Calculated properties

Formula, Space group, Case, Theory, Remark, Result
Hf3Ta4C7, "R-3m, No. 166", -, OFR2, -, DOS near EF (about ±0.4 eV) 0.245 states/eV per atom
YPd4Zn8, "C2/m, No. 12", "Cd atom occupying a Zn lattice site (12-fold site), 1 in 16", AM05, -, DOS near EF (about ±0.4 eV) 0.440 states/eV per atom
Mg4CoIr3Sn4, "I-42m, No. 121", -, LDA, -, DOS near EF (about ±0.4 eV) 0.472 states/eV per atom
HfZr2Se2Te4, P1, -, r2SCAN, -, DOS near EF (about ±0.4 eV) 0.201 states/eV per atom
Y2Au2Si3, "P21/m, No. 11", -, r²SCAN+SOC, -, DOS near EF (about ±0.4 eV) 0.269 states/eV per atom
2H-tantalum disulfide, -, "Sn atom occupying a S lattice site, 1 in 16", r²SCAN+D3(BJ), "doubtful: the average over energy may be far from the value at the Fermi level itself, and can even change the other way", DOS near EF (about ±0.4 eV) 0.442 states/eV per atom
Au2Ag3Zn6, "C2/m, No. 12", -, r²SCAN+SOC, doubtful, DOS near EF (about ±0.4 eV) 0.290 states/eV per atom
NbW3, "P42/mmc, No. 131", "Ti atom occupying a Nb lattice site, 1 in 8", r2SCAN, -, DOS near EF (about ±0.4 eV) 0.652 states/eV per atom
La3Rh2Pt7, "C2/m, No. 12", -, r2SCAN, -, DOS near EF (about ±0.4 eV) 0.696 states/eV per atom
Y6As2PTe3, "P-1, No. 2", "neutral P-on-As antisite defect, 36-atom cell", PBEsol, -, DOS near EF (about ±0.4 eV) 0.343 states/eV per atom
HfTiSi2, "C2, No. 5", -, LAK, -, DOS near EF (about ±0.4 eV) 0.358 states/eV per atom
Hf2Ta2WC5, R-3m, "neutral W vacancy, 40-atom cell", HSE06, -, DOS near EF (about ±0.4 eV) 0.205 states/eV per atom
Ta2W2Se7Te, "Pm, No. 6", "neutral Te-on-Ta antisite defect (next to 6 Se), 24-atom cell", OFR2, -, DOS near EF (about ±0.4 eV) 0.428 states/eV per atom
Y2SbTe, "P4/mmm, No. 123", "Ge atom occupying a Sb lattice site, 1 in 8", PBEsol, -, DOS near EF (about ±0.4 eV) 0.340 states/eV per atom
TiVN2, "P4/mmm, No. 123", -, PBEsol+SOC, -, DOS near EF (about ±0.4 eV) 0.672 states/eV per atom
full-Heusler Co2FeSi, -, "In atom occupying a Co lattice site, 1 in 16", GAM, -, DOS near EF (about ±0.4 eV) 0.760 states/eV per atom; spin polarization near the Fermi level -60.04 %; net spin magnetisation per cell 44.68 μB; maximum local spin moment 2.979 μB
Mg2FeCo3, R-3m, "neutral Co-on-Fe antisite, 24-atom cell", HSE12, -, DOS near EF (about ±0.4 eV) 0.204 states/eV per atom; spin polarization near the Fermi level 14.09 %; net spin magnetisation per cell 32.06 μB; maximum local spin moment 3.338 μB
Ta9Ni2S6, "P-62m, No. 189", "Se atom occupying a S lattice site (4-fold site), 8.33% Se", r2SCAN, -, DOS near EF (about ±0.4 eV) 0.436 states/eV per atom
Sc3Ti2TaN6, C2/m, -, HSEsol, -, DOS near EF (about ±0.4 eV) 0.264 states/eV per atom
Y6FeSb2, "P-62m, No. 189", "Sn atom occupying a Sb lattice site, 16.7% Sn", PBEsol, -, DOS near EF (about ±0.4 eV) 1.060 states/eV per atom; spin polarization near the Fermi level 4.75 %; net spin magnetisation per cell 0.710 μB; maximum local spin moment 1.256 μB
Sr3Mg2, P4/mbm, "Ba substituting for Sr (4-fold site), 1 in 18", r²SCAN+SOC, -, DOS near EF (about ±0.4 eV) 0.970 states/eV per atom
MgScCo4B4, "P4/mmm, No. 123", -, r²SCAN+rVV10, -, DOS near EF (about ±0.4 eV) 0.389 states/eV per atom
LaAl2Si2, "P-3m1, No. 164", "neutral Al self-interstitial, 45-atom cell", MS1, -, DOS near EF (about ±0.4 eV) 0.320 states/eV per atom
Ag3Cu4, "P1, No. 1", "neutral Cu vacancy (next to 5 Ag and 7 Cu), 35-atom cell", PBEsol, -, DOS near EF (about ±0.4 eV) 0.296 states/eV per atom